Calculated properties

TiCrFeAl (F-43m) was studied in r2SCAN meta-GGA, where its band-gap shift per unit pressure equals -13.5 meV/GPa, its computed volume deformation potential of the band gap aV equals 1.93 eV, its computed dE_g^dir/d ln V equals 2.00 eV, its logarithmic derivative of the magnetic moment with respect to volume equals 1.19 and its inverse volume compressibility equals 143 GPa.
MgZn7Se8 (F-43m) was studied in r2SCAN meta-GGA, where its band-gap shift per unit pressure equals 66.7 meV/GPa, its computed volume deformation potential of the band gap aV equals -4.19 eV and its inverse volume compressibility equals 62.9 GPa.
Within r2SCAN meta-GGA, Fe4P6ON12 (I-43m) is found to have a band-gap shift per unit pressure of -3.1 meV/GPa, a computed volume deformation potential of the band gap aV of 0.52 eV, a computed dE_g^dir/d ln V of 0.27 eV, a logarithmic derivative of the magnetic moment with respect to volume of 0.15 and an inverse volume compressibility of 167 GPa.
Li2Ca2P6O18·8H2O (P-1) was studied in r2SCAN meta-GGA, where its band-gap shift per unit pressure equals 96.3 meV/GPa, its computed volume deformation potential of the band gap aV equals -3.50 eV, its computed dE_g^dir/d ln V equals -3.54 eV and its inverse volume compressibility equals 36.4 GPa.
SrYAgSe3 (Cmcm) was studied in r2SCAN+rVV10, where its band-gap shift per unit pressure equals -30.1 meV/GPa, its computed volume deformation potential of the band gap aV equals 1.55 eV, its computed dE_g^dir/d ln V equals 0.55 eV and its inverse volume compressibility equals 51.7 GPa.
mercury(II) metavanadate (Pbca) was studied in r2SCAN meta-GGA, where its band-gap shift per unit pressure equals 16.3 meV/GPa, its computed volume deformation potential of the band gap aV equals -1.57 eV, its computed dE_g^dir/d ln V equals -1.63 eV and its inverse volume compressibility equals 96.2 GPa.
Within r2SCAN meta-GGA, BaCrThN4 (P21/m) is found to have a band-gap shift per unit pressure of 10.9 meV/GPa, a computed volume deformation potential of the band gap aV of -0.78 eV, a computed dE_g^dir/d ln V of -1.44 eV and an inverse volume compressibility of 71.6 GPa.
Ca11InSb9 (Iba2) was studied in r2SCAN+rVV10, where its band-gap shift per unit pressure equals -33.6 meV/GPa, its computed volume deformation potential of the band gap aV equals 1.38 eV, its computed dE_g^dir/d ln V equals 1.14 eV and its inverse volume compressibility equals 41.0 GPa.
Within r2SCAN+rVV10, C2H4O (P21/c) is found to have a band-gap shift per unit pressure of 61.4 meV/GPa, a computed volume deformation potential of the band gap aV of -0.74 eV, a computed dE_g^dir/d ln V of -1.10 eV and an inverse volume compressibility of 12.0 GPa.
Within r2SCAN+U, SmCoB5O10 (P21/c) (remark: 4f levels left out; 4f moments left out) is found to have a band-gap shift per unit pressure of -7.6 meV/GPa, a computed volume deformation potential of the band gap aV of 1.21 eV, a computed dE_g^dir/d ln V of 1.14 eV, a logarithmic derivative of the magnetic moment with respect to volume of -0.01 and an inverse volume compressibility of 160 GPa.
ZrSnSe4 (Imm2) was studied in r2SCAN+rVV10, where its band-gap shift per unit pressure equals -241 meV/GPa, its computed volume deformation potential of the band gap aV equals 6.08 eV, its computed dE_g^dir/d ln V equals 4.23 eV and its inverse volume compressibility equals 25.2 GPa.
Within r2SCAN meta-GGA, Fr2TeO2F4 (C2/m) is found to have a band-gap shift per unit pressure of 32.8 meV/GPa, a computed volume deformation potential of the band gap aV of -0.70 eV, a computed dE_g^dir/d ln V of -0.70 eV and an inverse volume compressibility of 21.2 GPa.
Sr2Fe2OSe2F2 (I4/mmm) was studied in r2SCAN meta-GGA, where its band-gap shift per unit pressure equals -6.1 meV/GPa, its computed volume deformation potential of the band gap aV equals 0.42 eV, its computed dE_g^dir/d ln V equals 0.42 eV, its logarithmic derivative of the magnetic moment with respect to volume equals 0.10 and its inverse volume compressibility equals 69.1 GPa.
Ag2BeSnSe4 (I-42m) was studied in r2SCAN+rVV10, where its band-gap shift per unit pressure equals 21.7 meV/GPa, its computed volume deformation potential of the band gap aV equals -1.29 eV, its computed dE_g^dir/d ln V equals -1.29 eV and its inverse volume compressibility equals 59.2 GPa.
Within r2SCAN meta-GGA, CaMgGe (P-62m) is found to have a band-gap shift per unit pressure of 7.3 meV/GPa, a computed volume deformation potential of the band gap aV of -0.37 eV, a computed dE_g^dir/d ln V of -0.37 eV and an inverse volume compressibility of 51.3 GPa.
AgBi2O3F (P21/m) was studied in r2SCAN+rVV10, where its band-gap shift per unit pressure equals -42.6 meV/GPa, its computed volume deformation potential of the band gap aV equals 2.52 eV, its computed dE_g^dir/d ln V equals 2.47 eV and its inverse volume compressibility equals 59.3 GPa.
Within r2SCAN+rVV10, CuAs4S3Cl (Pbcm) is found to have a band-gap shift per unit pressure of -121 meV/GPa, a computed volume deformation potential of the band gap aV of 2.01 eV, a computed dE_g^dir/d ln V of 2.01 eV and an inverse volume compressibility of 16.6 GPa.
Within r2SCAN+U, Co3O3(PO4) (R3m) is found to have a band-gap shift per unit pressure of 18.6 meV/GPa, a computed volume deformation potential of the band gap aV of -2.86 eV, a logarithmic derivative of the magnetic moment with respect to volume of 0.14 and an inverse volume compressibility of 154 GPa.
Within r2SCAN meta-GGA, Cu2HgSiSe4 (I-42m) is found to have a band-gap shift per unit pressure of 37.7 meV/GPa, a computed volume deformation potential of the band gap aV of -2.51 eV, a computed dE_g^dir/d ln V of -2.51 eV and an inverse volume compressibility of 66.6 GPa.
Within r2SCAN meta-GGA, Ba3SrRu2O9 (C2/c) is found to have a band-gap shift per unit pressure of -10.4 meV/GPa, a computed volume deformation potential of the band gap aV of 0.98 eV, a computed dE_g^dir/d ln V of 0.94 eV, a logarithmic derivative of the magnetic moment with respect to volume of 0.40 and an inverse volume compressibility of 95.1 GPa.
Within r2SCAN+U, NiPdF6 (R-3) is found to have a band-gap shift per unit pressure of 13.8 meV/GPa, a computed volume deformation potential of the band gap aV of -0.65 eV, a computed dE_g^dir/d ln V of -0.88 eV, a logarithmic derivative of the magnetic moment with respect to volume of -0.02 and an inverse volume compressibility of 47.5 GPa.
Within r2SCAN+rVV10, tetradymite Bi2Te2S is found to have a band-gap shift per unit pressure of -160 meV/GPa, a computed volume deformation potential of the band gap aV of 4.44 eV, a computed dE_g^dir/d ln V of 4.44 eV and an inverse volume compressibility of 27.7 GPa.
gallium niobate (C2/m) was studied in r2SCAN meta-GGA, where its band-gap shift per unit pressure equals 8.5 meV/GPa, its computed volume deformation potential of the band gap aV equals -1.59 eV, its computed dE_g^dir/d ln V equals -2.59 eV and its inverse volume compressibility equals 188 GPa.
CsSnPS4 (Pnma) was studied in r2SCAN+rVV10, where its band-gap shift per unit pressure equals -133 meV/GPa, its computed volume deformation potential of the band gap aV equals 2.64 eV, its computed dE_g^dir/d ln V equals 2.79 eV and its inverse volume compressibility equals 19.9 GPa.